Simulation summary

| formula | space group | case | theory | result |
|---|---|---|---|---|
| CoRh(11-20) surface | P-6m2 | 5.2 Å thick | LDA | average DOS within approximately ±0.2 eV of the Fermi level 1.687 states/eV per atom; spin polarisation near the Fermi level -26.51 %; largest atomic spin magnetic moment 1.962 μ_B |
| indium bismuthide | - | film, in (100) orientation,, ~7 Å thick | optB88-vdW | average DOS within approximately ±0.2 eV of the Fermi level 0.616 states/eV per atom |